LAK run on Ir10Ta3Hf3 (space group No. 10) (remark: doubtful: it includes the strain energy of another functional's geometry) finished: energy of mixing from Hf3Ir5 and Ta3Ir5 in the Pbam structure = -4.069 meV/atom